| compound | case | functional | remark | result |
|---|---|---|---|---|
| aqueous cleavage of the Zn-O bond of Zn(OH)(H2O)2-OGa(OH)2(H2O) (a cluster model of an oxide of In, Ga, Zn or Sn, such as IGZO or ITO) by H2O2 (keeping its O-O bond) | 1 M etchant, 3 more waters treated explicitly, bond from the metal to the incoming group forms first | r2SCAN-D4/SMD//B3LYP-D4 | this method missed its lab check; includes the metal's uptake of water; the metal may hold too few waters; forms with a further bridge, which can be much lower, were left out | ΔG(separated reactants → reactant complex) at 25 °C -12.9 kJ mol⁻¹; Gibbs energy change at 25 °C on going from the separated reactants to transition state 1 (Zn-O formation accompanied by 2 H transfers) -6.6 kJ mol⁻¹; Gibbs energy with respect to the infinitely separated reactants of the intermediate with the bond intact and a new group other than water coordinated to the metal at 25 °C -14.7 kJ mol⁻¹; ΔG_TS2 relative to the free reactants (Zn-O breaking, T = 25 °C) 1.3 kJ mol⁻¹; free energy of the product complex with respect to the isolated reactants at 25 °C -0.4 kJ mol⁻¹ |
| the aqueous cleavage of the Hf-O bond of Hf(OH)3-OHf(OH)3 (a cluster model of HfO2) by Cl⁻ | 3 further explicit waters, etchant at 1 mol/L, a path on which the metal first binds the new group | ωB97M-V/SMD//B3LYP-D4 | this method missed its lab check; includes the metal's uptake of water; the metal may hold too few waters; forms with a further bridge, which can be much lower, were left out | ΔG(separated reactants → reactant complex) at 25 °C -85.7 kJ mol⁻¹; ΔG of TS1 for Hf-Cl bond formation at 25 °C with respect to the separate reactants -61.8 kJ mol⁻¹; Gibbs energy with respect to the infinitely separated reactants of the intermediate with the bond intact and a new group other than water coordinated to the metal at 25 °C -105.8 kJ mol⁻¹; ΔG_TS2 relative to the free reactants (Hf-O breaking, T = 25 °C) -41.7 kJ mol⁻¹; free energy of the product complex with respect to the isolated reactants at 25 °C -50.2 kJ mol⁻¹ |
| Si-N cleavage reaction in silicon nitride wet etching by aqueous H₂PO₄⁻ (model cluster Si(NH₂)₂(OH)-NHSiH₃) | 3 additional explicit H₂O, etchant at 1 mol L⁻¹, associative reaction path | ωB97M-V/C-PCM//B3LYP-D4 | this method missed its lab check | ΔG(separated reactants → reactant complex) at 25 °C 18.2 kJ mol⁻¹; first transition-state free energy with respect to infinitely separated reactants (silicon–oxygen bond formation and hydrogen transfer, 25 °C) 49.9 kJ mol⁻¹; G_rel of the 1st intermediate (adduct, T = 25 °C, referenced to separated reactants) -20.2 kJ mol⁻¹; ΔG of TS2 vs. separated reactants (H transfer, 25 °C) 8.3 kJ mol⁻¹; Gibbs free energy of the second intermediate (adduct) relative to the separated reactants at 25 °C 2.3 kJ mol⁻¹; free energy of the product complex with respect to the isolated reactants at 25 °C -24.7 kJ mol⁻¹ |
| acidic Ge–Te hydrolysis (cluster: GeH₂(OH)-TeGeH₃, model for: GeTe, etchant: aq. H₃O⁺) | direct reaction in 1 M etchant without forming an adduct, 3 extra explicit solvent waters | ωB97M-V/C-PCM//B3LYP-D4 | this method missed its lab check; probably too high, as the hydronium must stay beside the bond | ΔG(separated reactants → reactant complex) at 25 °C 33.2 kJ mol⁻¹; Gibbs energy of the first transition state relative to the separated reactants (3 H transfers, 25 °C) 122.4 kJ/mol; G_rel (intermediate, scissile bond intact, 25 °C, zero at separated reactants) 125.6 kJ mol⁻¹; Gibbs energy of the second transition state relative to the separated reactants (Ge-O forms and Ge-Te breaks, 25 °C) 122.8 kJ/mol; free energy of the product complex with respect to the isolated reactants at 25 °C 76.8 kJ mol⁻¹ |
| cleavage of the Ge–Ge bond in GeH(GeH₃)(OH)-GeH₃ (Ge cluster model) by HF in aqueous solution | direct reaction in 1 M etchant without forming an adduct, 3 extra explicit solvent waters | ωB97M-V/C-PCM//B3LYP-D4 | this method missed its lab check | ΔG(separated reactants → reactant complex) at 25 °C 25.1 kJ mol⁻¹; relative free energy of the TS (Ge-F formation, Ge-Ge cleavage and 2 H transfers, separated reactants = 0, 25 °C) 145.4 kJ mol⁻¹; free energy of the product complex with respect to the isolated reactants at 25 °C 8.4 kJ mol⁻¹ |
| aqueous cleavage of the In-O bond of In(OH)2(H2O)-OSn(OH)3 (a cluster model of an oxide of In, Ga, Zn or Sn, such as IGZO or ITO) by water | hydrolytic cleavage in neat water with 3 additional explicit waters | r2SCAN-D4/SMD//B3LYP-D4 | this method missed its lab check; includes the metal's uptake of water; the metal may hold too few waters; forms with a further bridge, which can be much lower, were left out | ΔG(separated reactants → reactant complex) at 25 °C -88.0 kJ mol⁻¹; Gibbs energy of the activated complex for indium–oxygen bond rupture minus that of the isolated reactants at 25 °C -58.4 kJ mol⁻¹; free energy of the product complex with respect to the isolated reactants at 25 °C -61.4 kJ mol⁻¹ |
| aqueous cleavage of the Si-O bond of Si(OH)3-OH by HF2⁻ with NH4⁺ | extra explicit H2O: 3, etchant: 1 mol/L, preassociated, mechanism: associative | LC-ωPBE-D3(BJ)/SMD//B3LYP-D4 | this method missed its lab check | ΔG(separated reactants → reactant complex) at 25 °C 15.4 kJ mol⁻¹; first transition-state free energy with respect to infinitely separated reactants (silicon–fluorine bond formation and hydrogen transfer, 25 °C) 50.5 kJ mol⁻¹; G_rel of the 1st intermediate (adduct, T = 25 °C, referenced to separated reactants) 37.7 kJ mol⁻¹; Gibbs free energy of the second intermediate (adduct) relative to the separated reactants at 25 °C 31.5 kJ mol⁻¹; free energy at 25 °C of the third activated complex (cleavage of the Si-O bond) with the separated reactants taken as zero 35.7 kJ mol⁻¹; free energy of the product complex with respect to the isolated reactants at 25 °C 5.2 kJ mol⁻¹ |
| acidic Ge–O hydrolysis (cluster: GeCl(OH)₂-OGeH₃, model for: GeO₂, etchant: aq. H₃O⁺) | 3 additional explicit H₂O, etchant at 1 mol L⁻¹, associative reaction path | LC-ωPBE-D3(BJ)/SMD//B3LYP-D4 | this method missed its lab check | ΔG(separated reactants → reactant complex) at 25 °C 29.3 kJ mol⁻¹; first transition-state free energy with respect to infinitely separated reactants (germanium–oxygen bond formation and hydrogen transfer, 25 °C) 51.2 kJ mol⁻¹; G_rel of the 1st intermediate (adduct, T = 25 °C, referenced to separated reactants) 39.0 kJ mol⁻¹; ΔG of TS2 vs. separated reactants (H transfer, 25 °C) 40.1 kJ mol⁻¹; Gibbs free energy of the second intermediate (adduct) relative to the separated reactants at 25 °C 42.2 kJ mol⁻¹; free energy at 25 °C of the third activated complex (cleavage of the Ge-O bond) with the separated reactants taken as zero 58.0 kJ mol⁻¹ |
| the aqueous cleavage of the Si-O bond of Si(OH)3-OZr(OH)3 (a cluster model of a silicate of Zr) by OH⁻ | 3 further explicit waters, etchant at 1 mol/L, associative path | PBE0-D3(BJ)/SMD//B3LYP-D4 | this method missed its lab check; includes the metal's uptake of water; the metal may hold too few waters; forms with a further bridge, which can be much lower, were left out | ΔG(separated reactants → reactant complex) at 25 °C -58.6 kJ mol⁻¹; ΔG of TS1 for Si-O bond formation at 25 °C with respect to the separate reactants 24.5 kJ mol⁻¹; G_rel of the 1st intermediate (adduct, T = 25 °C, referenced to separated reactants) 14.7 kJ mol⁻¹; Gibbs free energy of the second intermediate (adduct) relative to the separated reactants at 25 °C -9.0 kJ mol⁻¹; free energy at 25 °C of the third activated complex (cleavage of the Si-O bond) with the separated reactants taken as zero 5.3 kJ mol⁻¹; free energy of the product complex with respect to the isolated reactants at 25 °C -39.3 kJ mol⁻¹ |
| aqueous cleavage of the As-O bond of As(OH)2-OAs(OH)2 (a cluster model of the native oxide of a III-V compound of As) by HF with H3O⁺ | 3 additional explicit water molecules, 1 M preassociated etchant, direct pathway without adduct formation | ωB97M-V/SMD//B3LYP-D4 | this method missed its lab check | ΔG(separated reactants → reactant complex) at 25 °C 16.6 kJ mol⁻¹; G(TS) − G(separated reactants) for As–F bond making, As–O bond breaking and 2 H transfers at 25 °C 51.2 kJ mol⁻¹; free energy of the product complex with respect to the isolated reactants at 25 °C -1.6 kJ mol⁻¹ |
| the aqueous cleavage of the Si-H bond of SiH2(GeH3)-H (a cluster model of SiGe) by OH⁻ | 3 further explicit waters, etchant at 1 mol/L, associative path | DLPNO-CCSD(T)/CBS//B3LYP-D4 plus ωB97M-V/SMD solvation | this method missed its lab check | ΔG(separated reactants → reactant complex) at 25 °C 30.7 kJ mol⁻¹; ΔG of TS1 for Si-O bond formation at 25 °C with respect to the separate reactants 57.8 kJ mol⁻¹; G_rel of the 1st intermediate (adduct, T = 25 °C, referenced to separated reactants) 22.4 kJ mol⁻¹; ΔG_TS2 relative to the free reactants (Si-H breaking, T = 25 °C) 75.9 kJ mol⁻¹; Gibbs free energy change at 25 °C from the separated reactants to the second intermediate, with the bond broken and a new group bonded to the central atom 60.1 kJ mol⁻¹; free energy of the product complex with respect to the isolated reactants at 25 °C -65.5 kJ mol⁻¹ |
| the aqueous cleavage of the Si-N bond of SiF3-N(SiH3)2 (a cluster model of silicon nitride) by HF2⁻ with NH4⁺ | 3 further explicit waters, etchant at 1 mol/L, its parts already together, associative path | PBE0-D3(BJ)/SMD//B3LYP-D4 | this method missed its lab check | ΔG(separated reactants → reactant complex) at 25 °C 34.2 kJ mol⁻¹; G_rel of the 1st intermediate (adduct, T = 25 °C, referenced to separated reactants) -14.6 kJ mol⁻¹; G(TS2) − G(separated reactants) for the Si–F bond-forming and H-transfer step at 25 °C 20.1 kJ mol⁻¹; Gibbs free energy of the second intermediate (adduct) relative to the separated reactants at 25 °C 7.8 kJ mol⁻¹; Gibbs free energy of TS3 (2 H transfers) relative to the separated reactants at 25 °C 8.7 kJ mol⁻¹; Gibbs energy ΔG at 25 °C of the third intermediate (an adduct) referenced to infinitely separated reactants -45.7 kJ mol⁻¹ |
| aqueous SiH(SiH₃)₂-H + H2O reaction (Si-H cleavage, Si cluster model) | in neat water with 2 additional explicit waters, direct route without adduct formation | DLPNO-CCSD(T)/CBS//B3LYP-D4 plus ωB97M-V/SMD solvation | this method missed its lab check | ΔG(separated reactants → reactant complex) at 25 °C 28.7 kJ mol⁻¹; free energy barrier measured from the isolated reactants at 25 °C for forming Si–O and breaking Si–H with 3 H transfers 159.7 kJ mol⁻¹; free energy of the product complex with respect to the isolated reactants at 25 °C -22.7 kJ mol⁻¹ |
| aqueous Si–C hydrolysis by H2O in SiC or SiCO modeled as a Si(OH)F₂-CH₂SiH₃ cluster | +3 explicit H2O, pure H2O, associative | PBE0-D3(BJ)/SMD//B3LYP-D4 | this method missed its lab check | ΔG(separated reactants → reactant complex) at 25 °C 7.2 kJ mol⁻¹; ΔGIM relative to the sum of the isolated reactants (adduct intermediate, T = 25 °C) 35.9 kJ mol⁻¹; relative Gibbs energy of TS2 at 25 °C (Si-C cleavage and 2 H transfers, separated reactants = 0) 158.8 kJ mol⁻¹; free energy of the product complex with respect to the isolated reactants at 25 °C -62.0 kJ mol⁻¹ |
| the aqueous cleavage of the Si-N bond of Si(NHSiH3)3-NH2 (a cluster model of silicon nitride) by two HF | 3 further explicit waters, etchant at 1 mol/L, its parts already together, associative path | PBE0-D3(BJ)/SMD//B3LYP-D4 | this method missed its lab check | ΔG(separated reactants → reactant complex) at 25 °C -15.0 kJ mol⁻¹; ΔG of TS1 for Si-F bond formation at 25 °C with respect to the separate reactants 20.4 kJ mol⁻¹; ΔGIM relative to the sum of the isolated reactants (adduct intermediate, T = 25 °C) -31.4 kJ mol⁻¹; ΔG_TS2 relative to the free reactants (Si-N breaking, T = 25 °C) -12.5 kJ mol⁻¹; free energy of the product complex with respect to the isolated reactants at 25 °C -80.7 kJ mol⁻¹ |
| the aqueous cleavage of the Si-O bond of Si(OSiH3)2(OH)-OH (a cluster model of SiO2) by HF with H3O⁺ | 3 further explicit waters, etchant at 1 mol/L, its parts already together, associative path | ωB97M-V/C-PCM//B3LYP-D4 | this method missed its lab check | ΔG(separated reactants → reactant complex) at 25 °C 24.5 kJ mol⁻¹; first transition-state free energy with respect to infinitely separated reactants (silicon–fluorine bond formation and hydrogen transfer, 25 °C) 78.1 kJ mol⁻¹; G_rel of the 1st intermediate (adduct, T = 25 °C, referenced to separated reactants) 55.2 kJ mol⁻¹; Gibbs free energy of the second intermediate (adduct) relative to the separated reactants at 25 °C 39.3 kJ mol⁻¹; Gibbs energy ΔG at 25 °C of the third intermediate (an adduct) referenced to infinitely separated reactants 32.4 kJ mol⁻¹; Gibbs free energy of the fourth intermediate (adduct) relative to the separated reactants at 25 °C 23.0 kJ mol⁻¹ |
| reaction of the HF₂⁻ anion with Ge(SiH₃)(OH)₂–SiH₃ (model compound for SiGe) that cleaves the Ge–Si linkage in water | direct reaction in 1 M etchant without forming an adduct, 4 extra explicit solvent waters | ωB97M-V/SMD//B3LYP-D4 | this method missed its lab check | ΔG(separated reactants → reactant complex) at 25 °C 13.3 kJ mol⁻¹; Gibbs free energy of the first transition state (Ge-F bond formation and Ge-Si bond cleavage) relative to the separated reactants at 25 °C 132.2 kJ mol⁻¹; ΔG of the intermediate vs. separated reactants (bond broken, new group bound to the center, 25 °C) 124.6 kJ mol⁻¹; ΔG(separated reactants → TS2) at 25 °C with 2 H transfers in TS2 133.4 kJ mol⁻¹; free energy of the product complex with respect to the isolated reactants at 25 °C -29.0 kJ mol⁻¹ |
| Ge–O scission by HF₂⁻(aq) in the Ge(OH)₂F-OSiH₃ cluster representing the oxide of SiGe | 3 additional explicit H₂O, etchant at 1 mol L⁻¹, associative reaction path | ωB97M-V/SMD//B3LYP-D4 | this method missed its lab check | ΔG(separated reactants → reactant complex) at 25 °C 9.1 kJ mol⁻¹; ΔG of TS1 for Ge-F bond formation at 25 °C with respect to the separate reactants 14.2 kJ mol⁻¹; G_rel of the 1st intermediate (adduct, T = 25 °C, referenced to separated reactants) -17.9 kJ mol⁻¹; G(TS2) − G(separated reactants) for the Ge–F bond-forming and H-transfer step at 25 °C 13.1 kJ mol⁻¹; Gibbs free energy of the second intermediate (adduct) relative to the separated reactants at 25 °C -0.7 kJ mol⁻¹; Gibbs energy ΔG at 25 °C of the third intermediate (an adduct) referenced to infinitely separated reactants -12.3 kJ mol⁻¹ |
| HO₂⁻ oxidation of the germanium–hydrogen bond of GeH(GeH₃)₂-H, a cluster representing germanium, in aqueous medium | no further explicit waters, etchant at 1 mol/L, one-step oxidation | PBE0-D3(BJ)/SMD//B3LYP-D4 | this method missed its lab check; with so few waters the separated reactants lie too high, so the etchant seems too reactive | ΔG(separated reactants → reactant complex) at 25 °C 25.2 kJ mol⁻¹; ΔG(separated reactants → TS, 25 °C) for concerted formation of Ge–O and H–O and cleavage of Ge–H and O–O 84.7 kJ mol⁻¹; free energy of the product complex with respect to the isolated reactants at 25 °C -342.9 kJ mol⁻¹ |
| Ge–O bond cleavage in GeH₂(SiH₃)-OH (a cluster model of SiGe) by F⁻ in aqueous solution | 3 additional explicit H₂O, etchant at 1 mol L⁻¹, associative reaction path | ωB97M-V/C-PCM//B3LYP-D4 | this method missed its lab check | ΔG(separated reactants → reactant complex) at 25 °C 26.8 kJ mol⁻¹; G_rel of the 1st intermediate (adduct, T = 25 °C, referenced to separated reactants) 35.5 kJ mol⁻¹; ΔG of TS2 vs. separated reactants (H transfer, 25 °C) 61.1 kJ mol⁻¹; Gibbs free energy of the second intermediate (adduct) relative to the separated reactants at 25 °C 62.7 kJ mol⁻¹; free energy of the product complex with respect to the isolated reactants at 25 °C 36.1 kJ mol⁻¹ |
| hydrolytic cleavage of the Ge–O bond in a Ge(OH)₃-OSiH₃ cluster representing the oxide of SiGe in water | +3 explicit H2O, pure H2O, associative | ωB97M-V/SMD//B3LYP-D4 | this method missed its lab check | ΔG(separated reactants → reactant complex) at 25 °C 14.7 kJ mol⁻¹; ΔG of TS1 for Ge-O bond formation at 25 °C with respect to the separate reactants 26.7 kJ mol⁻¹; G_rel of the 1st intermediate (adduct, T = 25 °C, referenced to separated reactants) 26.1 kJ mol⁻¹; Gibbs free energy of the second intermediate (adduct) relative to the separated reactants at 25 °C 51.8 kJ mol⁻¹; Gibbs energy ΔG at 25 °C of the third intermediate (an adduct) referenced to infinitely separated reactants 44.3 kJ mol⁻¹; free energy of the product complex with respect to the isolated reactants at 25 °C 23.9 kJ mol⁻¹ |
| the aqueous cleavage of the In-N bond of In(OH)F(H2O)-NHIn(OH)2(H2O) (a cluster model of InN) by HF2⁻ | 3 further explicit waters, etchant at 1 mol/L, a path on which the metal first binds the new group | r2SCAN-D4/SMD//B3LYP-D4 | this method missed its lab check; includes the metal's uptake of water; the metal may hold too few waters; forms with a further bridge, which can be much lower, were left out | ΔG(separated reactants → reactant complex) at 25 °C -60.4 kJ mol⁻¹; ΔG of TS1 for In-F bond formation at 25 °C with respect to the separate reactants -37.0 kJ mol⁻¹; Gibbs free energy at 25 °C of intermediate Int1 (after the metal binds a new ligand other than water, before bond cleavage) referenced to the infinitely separated reactants -81.2 kJ mol⁻¹; ΔG(separated reactants → transition state 2) for forming the In–F bond at 25 °C -49.2 kJ mol⁻¹; ΔG(IM2) relative to isolated reactants (bond unbroken, new metal-bound group other than H₂O, T = 25 °C) -87.3 kJ mol⁻¹; free energy at 25 °C of the third activated complex (cleavage of the In-N bond) with the separated reactants taken as zero -17.2 kJ mol⁻¹ |
| Si–C bond-breaking reaction of Si(OH)F₂-CH₂SiH₃ (a cluster modeling SiC or SiCO) with HF₂⁻ in water | 3 additional explicit H₂O, etchant at 1 mol L⁻¹, associative reaction path | r2SCAN-D4/SMD//B3LYP-D4 | this method missed its lab check | ΔG(separated reactants → reactant complex) at 25 °C 7.7 kJ mol⁻¹; Gibbs energy of the first transition state relative to the separated reactants (Si-F forms and Si-O forms, 25 °C) 78.4 kJ/mol; G_rel of the 1st intermediate (adduct, T = 25 °C, referenced to separated reactants) 34.9 kJ mol⁻¹; free-energy change from the separated reactants to the second transition state (Si–O bond scission accompanied by hydrogen transfer) at 25 °C 75.9 kJ mol⁻¹; Gibbs free energy of the second intermediate (adduct) relative to the separated reactants at 25 °C 16.1 kJ mol⁻¹; free-energy change at 25 °C on going from the isolated reactants to the third transition state (formation of the Si-F bond) 54.3 kJ mol⁻¹ |
| the aqueous oxidation of the Si-Ge bond of SiH(GeH3)(SiH3)-GeH3 (a cluster model of SiGe) by H2O2 | 3 further explicit waters, etchant at 1 mol/L, multistep oxidation | r2SCAN-D4/SMD//B3LYP-D4 | this method missed its lab check | ΔG(separated reactants → reactant complex) at 25 °C 29.5 kJ mol⁻¹; ΔGIM relative to the sum of the isolated reactants (adduct intermediate, T = 25 °C) 89.2 kJ mol⁻¹; Gibbs energy of the second transition state relative to the separated reactants (Ge-O forms, Si-Ge breaks, O-O breaks and 2 H transfers, 25 °C) 97.2 kJ/mol; free energy of the product complex with respect to the isolated reactants at 25 °C -374.1 kJ mol⁻¹ |